Computed values

Bi6MoO12 (R-3), P(O) (next to 2 Bi), 1 in 24 by PBEsol (remark: doubtful) => theoretical widest band gap in the vicinity of the Fermi level 0.805 eV
Ba4N2FBr (R-3m), C(N), 1 in 8 by r2SCAN => cell length a 4.095 Å, unit-cell parameter c 43.47 Å, average nearest-neighbor distance at the 6-coordinate dopant site 2.846 Å, volumetric strain based on volume per atom 1.119 %
La3AuAl3 (C2/m) by v2-sregTM => DOS within ~0.4 eV of EF 0.644 states/eV per atom
PtPd6Ag2 (C2/m), (100)-oriented surface, 12.4 Å film by TM => theoretical band-gap energy 0.00 eV
InGaTe3 (P21/c), (001)-oriented surface, 11.0 Å film by MS1 (remark: doubtful: it includes the strain energy of another functional's geometry) => E_surf 0.26 J/m2
MgLaIrGe2 (I-4m2), (100) surface, 12.5 Å film by r2SCAN => average distance from each atom to its closest neighbor 2.633 Å, distance between the top and bottom atomic planes of the slab 10.91 Å, minimum nearest-neighbour distance 2.444 Å
Zr4CoAg (P4/mmm), (110)-oriented surface, 6.8 Å film by HSE12s (remark: doubtful: the cells may be in different spin or electronic states, so their differences needn't come from the stated change) => spin polarization near the Fermi level 39.93 %
Ti3WAl2 (P4/mmm), Re(W), 1 in 4 by HSE06 => DOS within ~0.4 eV of EF 0.428 states/eV per atom
Fe3GaSn2 (P6/mmm), neutral Ga(Fe), 36-atom cell by r2SCAN => largest atomic spin magnetic moment 2.547 μ_B
ZnMnSiO5 (P-1), neutral V(O) (site 5 of 5), 32-atom cell by HSE06 (remark: not the ground state; doubtful) => theoretical widest band gap in the vicinity of the Fermi level 2.219 eV
Y8SiSe3S4 (R-3m), Cl(Se), 1 in 6 by PET-MAD-S 1.6 (machine-learned potential) => substitutional energy 0.93 eV
MgYZn (P31m), Al(Mg), 1 in 9 by r2SCAN => cell length a 7.502 Å, unit-cell parameter c 4.102 Å, average nearest-neighbor distance at the 12-coordinate dopant site 3.120 Å, volumetric strain based on volume per atom -1.401 %
Ti8Fe3CoIn4 (P1) by HSE03 => theoretical band-gap energy 0.00 eV
ScHf2Mn9 (C2/m), neutral Mn(Hf), 36-atom cell by r2SCAN => DOS within ~0.4 eV of EF 0.832 states/eV per atom, spin polarization near the Fermi level -42.52 %, total spin moment ms of the cell 87.21 μ_B, largest atomic spin magnetic moment 3.912 μ_B
InAl2BAs4 (R3m) by HSE12 => theoretical minimum direct band gap 0.364 eV, hole effective mass mh* harmonically averaged over directions 0.161 m_0
BaMgAg2In2 (P-3m1) by r2SCAN => cell length a 4.770 Å, unit-cell parameter c 8.107 Å
MgNi2Si2, (100) film, about 11 Å thick (on the ordered crystal's own axes), with Cd for the outermost Mg by PBEsol => DOS within ~0.2 eV of EF 0.446 states/eV per atom
PbCdOCl2 (P21/c), (010)-oriented surface, 18.1 Å film by HSEsol => CBM depth below vacuum 3.43 eV
Mg2Zn3S2Te3 (R3m), (11-20)-oriented surface, 8.4 Å film by MS-B86bl (remark: doubtful: it includes the strain energy of another functional's geometry) => E_surf 0.19 J/m2
TaVSi (Pnma), (001)-oriented surface, 3.9 Å film by PBEsol => theoretical band-gap energy 0.00 eV
Ga5Al3N6As2 (P3m1), S(As) (next to 4 Ga), 1 in 6 by HSE12s (remark: doubtful: the cell isn't fully relaxed) => DOS within ~0.4 eV of EF 0.056 states/eV per atom
Ca2RuAg3O6 (C2/m), Cd(Ag) (3-fold site), 1 in 9 by r2SCAN (remark: not the ground state) => total spin moment ms of the cell 8 μ_B, largest atomic spin magnetic moment 1.725 μ_B
Ti3PdAl2 (Cmmm), (100)-oriented surface, 5.7 Å film by EAM (force field) => E_surf 1.23 J/m2
HfTa2Al2 (P4/mbm), (100)-oriented surface, 10.7 Å film by HISS (remark: doubtful: it includes the strain energy of another functional's geometry) => E_surf 2.88 J/m2